Calculated properties

Task: estimate the HSE06 result for N2Zr5 (P-1, no. 2).
Answer: electronic density of states near the Fermi level (within about 0.4 eV) 0.462 states/eV per atom